Computed values

We ran PBEsol on r2SCAN geometries on the model's 18 Ru atoms bonded to nine Ru in the electrode in a stack of amorphous SiO2 between Ru(0001) electrodes with 1.1 more O per nm² (remark: atoms' shifts narrowly missed their lab check; one small model of the interface) and found that its avg. Ru 3d ΔBE (initial state, vs. electrode-interior avg.) is -0.28 eV, its minimum initial-state ΔE_B(Ru 3d) relative to the mean E_B inside the electrode is -0.33 eV and its maximum Ru 3d initial-state CLS with respect to the average line position in the electrode interior is -0.20 eV.